Simulation summary

| crystal | symmetry | functional | result |
|---|---|---|---|
| Zn$_{2}$Mn(PO$_{4}$)$_{2}$ | P$\bar{1}$ | r2SCAN+U | C45 -11.0 GPa; C46 4.4 GPa; C56 1.8 GPa |
| CuCo$_{3}$(PO$_{4}$)$_{4}$ | Pm | r2SCAN+U | C46 15.3 GPa |
| MgIn$_{2}$F$_{4}$ | C2/c | r2SCAN | C46 0.0 GPa |
| CaAgGa | C2/m | r2SCAN | C44 21.5 GPa; C55 26.6 GPa; C66 31.3 GPa; C15 -0.3 GPa; C25 10.9 GPa; C35 2.7 GPa |
| LuSi | Cmcm | r2SCAN | C44 51.5 GPa; C55 117 GPa; C66 65.9 GPa |
| TaV$_{5}$Mo$_{4}$ | P4/mmm | r2SCAN | C11 362 GPa; C12 159 GPa; C13 162 GPa; C33 344 GPa; C44 26.8 GPa; C66 29.4 GPa |
| C$_{22}$H$_{24}$Eu$_{2}$O$_{16}$ | P$\bar{1}$ | r2SCAN+rVV10 | C11 54.8 GPa; C12 10.5 GPa; C13 13.7 GPa; C22 49.8 GPa; C23 25.5 GPa; C33 88.5 GPa |
| C28H18N6O10Zn2 | P-1 | r2SCAN+rVV10 | C11 32.9 GPa; C12 23.4 GPa; C13 9.4 GPa; C22 109 GPa; C23 19.6 GPa; C33 42.2 GPa |